r2SCAN meta-GGA predicts that a substitutional O impurity at the N site (site 1 of 7) in N₇Nb₄Ta₃ (space group Amm2, No. 38) (with 14.3% oxygen) has a DOS near EF (about ±0.4 eV) of 0.190 states/eV per atom.